compound, system, functional, remark, spin moment of the ferromagnetic slab after coating minus that before [μB per molecule]
clean Co(0001), "ordered monolayer of the phosphonic acid C6H6F9O3P (R-PO(OH)2 → RPO3H* + ½ H2, R = 1H,1H,2H,2H-perfluorohexyl), 2-molecule cell, 3.81 molecules/nm²", r2SCAN+rVV10 on rev-vdW-DF2 geometries, not checked against measurements; uncertain by about 0.2 μB, 0.4
clean Ni(111), "ordered monolayer of the thiol C11H24S (R-SH → RS* + ½ H2, R = undecyl), 1-molecule cell, 3.85 molecules/nm²", rev-vdW-DF2, not checked against measurements; uncertain by about 0.2 μB, -0.4